First-principles data

When Sr substituting for K (12-fold site) in K8Na3Tl13 (R-3m) (1 in 8) is calculated with rMS-RPBEl (remark: doubtful: it includes the strain energy of another functional's geometry), the substitution energy is -0.4 eV.
We ran GGA-PBEsol on a Cu dopant on a Si site (CuSi) in cubic PtGaSi (F4̄3m) (1 in 8) and found that its substitution energy is 0.8 eV.
We ran r²SCAN+SOC on a Sb dopant on an As site (SbAs) (site 2 of 2) in rhombohedral Y₈GeAs₄S₃ (R3̄m) (1 in 8) (remark: doubtful: it includes the strain energy of another functional's geometry) and found that its substitution energy is 1.3 eV.
When a Pb dopant on a Ti site (PbTi) in Ti₂ZnN MAX phase (1 in 16) is calculated with GGA-PBEsol, the substitution energy is 3.4 eV.
We ran r²SCAN on a S dopant on a Se site (SSe) in hexagonal titanium(II) selenide (TiSe) (P6̄m2) (1 in 18) and found that its substitution energy is -0.6 eV.
When an O dopant on a N site (ON) in tetragonal Hf₅BN₄ (I4/m) (1 in 12) is calculated with r²SCAN+D3(BJ), the substitution energy is -1.2 eV.
When As substituting for P (next to 6 Rh and 3 Ti) in TiRhP (P31m) (1 in 9) is calculated with LDA (remark: doubtful: it includes the strain energy of another functional's geometry), the substitution energy is 1.2 eV.
When a B dopant on a Si site (BSi) (site 1 of 2) in trigonal Ta₂MoSi₂C₅ (P3m1) (1 in 8) is calculated with GGA-PBEsol, the substitution energy is 1.9 eV.
We ran r²SCAN on a N dopant on a B site (NB) in hexagonal manganese diboride (MnB₂) (P6/mmm) (1 in 16) and found that its substitution energy is 2.1 eV.
We ran GGA-PBEsol on a Ba dopant on a Sr site (BaSr) in orthorhombic LiSrBi (Pnma) (1 in 8) and found that its substitution energy is 0.0 eV.
When Mo substituting for Sn in Cu3Sn (P63/mmc) (1 in 6) is calculated with GGA-PBEsol, the substitution energy is 2.2 eV.
When a Ta dopant on a Pt site (TaPt) (site 1 of 2) in tetragonal Pt₃Al (I4/mcm) (1 in 24) is calculated with HSE, the substitution energy is -0.7 eV.
We ran r²SCAN on Te substituting for S (6-fold site) in Ca3Sc3ZnS8 (R-3m) (1 in 16) and found that its substitution energy is 2.4 eV.
We ran r²SCAN on a Ti dopant on a Ga site (TiGa) (site 2 of 2) in triclinic Ag₂CdZn₃Ga₂S₈ (P1) (1 in 4) and found that its substitution energy is -1.0 eV.
We ran SOGGA on a K dopant on a La site (KLa) in cubic Mg₂LaAg (F4̄3m) (1 in 8) and found that its substitution energy is 2.1 eV.
We ran r²SCAN on a Hf dopant on a La site (HfLa) (8-fold site) in monoclinic La₄CuO₇ (C2/m) (1 in 12) (remark: doubtful: two programs disagree under PBEsol) and found that its substitution energy is 0.1 eV.
We ran HSE on Al substituting for B (3-fold site) in Ti3B4 (C2/m) (1 in 20) and found that its substitution energy is 4.0 eV.
When an As dopant on a Se site (AsSe) (site 4 of 4) in monoclinic Pt₅PdSe₁₂ (C2/m) (1 in 24) is calculated with rVV10, the substitution energy is 0.3 eV.
We ran HSE on a Be dopant on a Si site (BeSi) (4-fold site) in benitoite-type BaSi₄O₉ (1 in 8) and found that its substitution energy is 5.6 eV.
When Fe substituting for Co (site 1 of 2) in Y5Co2Si (Fmmm) (1 in 8) is calculated with MACE-MPA-0 (machine-learned potential), the substitution energy is 0.5 eV.
When Mg substituting for Zn (next to 4 Nb and 8 Zn) in ZrNbZn6 (P4/mmm) (1 in 24) is calculated with vdW-DF-cx (remark: doubtful: it includes the strain energy of another functional's geometry), the substitution energy is 0.5 eV.
When a Te dopant on an As site (TeAs) (6-fold site) in monoclinic tungsten diarsenide (WAs₂) (C2/m) (1 in 24) is calculated with PET-OMAD-S (machine-learned potential), the substitution energy is 1.4 eV.
We ran PET-OMAD-S (machine-learned potential) on an In dopant on a Si site (InSi) (next to 3 Co and 1 Ni) in rhombohedral TaCoNiSi₃ (R3m) (1 in 12) and found that its substitution energy is 2.2 eV.
When Hf substituting for Zr in Zr4RhGe (I422) (1 in 16) is calculated with r²SCAN, the substitution energy is 0.1 eV.